DFT results

Pt6Te7I (R3m), far pair | HISS | density of states within about 0.4 eV of the Fermi level: 0.240 states/eV per atom
(100) Au4Cu4In surface (#87), 16.1 Å thick film | HSE06 (remark: doubtful: it includes the strain energy of another functional's geometry) | surface energy: 0.89 J/m2
(001) LiScSi2O6 surface (#15), 10.1 Å thick film | r2SCAN | electron affinity: 2.84 eV
Au6Ag2Ge (#65) | HISS | density of states within about 0.2 eV of the Fermi level: 0.249 states/eV per atom
delafossite CuGaO2 (R-3m), (10-10) surface, 6.9 Å film | r2SCAN | surface energy: 1.95 J/m2
Pt4Zn3Al (#12) | LDA (remark: doubtful) | density of states within about 0.4 eV of the Fermi level: 0.191 states/eV per atom
AuCrTe2 (#166) | OFR2 | density of states within about 0.2 eV of the Fermi level: 0.106 states/eV per atom | spin polarisation near the Fermi level: 83.13 % | largest spin moment on one atom: 3.122 μB
V6Mo (#148) | MACE-MPA-0 (machine-learned potential) | volume: 13.7 Å³/atom
(0001) Rh3In4 surface (#166), 7.2 Å thick film | HSE06 | computed band gap: 0.00 eV
Fr2RbSb (#194) | PET-MAD-S 1.6 (machine-learned potential) | bulk modulus: 13 GPa
Ti3NbAl6Pt6 (#25) | PET-OMAD-S (machine-learned potential) | formation energy: -0.71 eV/atom
(001) BaCaSn surface (#62), 4.8 Å thick film | HSE06 | computed smallest direct gap: 0.792 eV
CdGa4Sb4S (#160) | PBEsol | volume: 27.8 Å³/atom
MgCd5Hg2Se8 (Cm) | HSE06 | hole mass (harmonic mean over directions): 0.230 m_e | energy of mixing from Cd3HgSe4 and Mg3HgSe4 in the R3m structure: 0.630 meV/atom
WTiC2 (Pmm2), Ta substituting for Ti, 1 in 8 | HSE06 | density of states within about 0.4 eV of the Fermi level: 0.411 states/eV per atom
Pd4Ag (#166) | PET-OMat-S (machine-learned potential) | formation energy: -0.02 eV/atom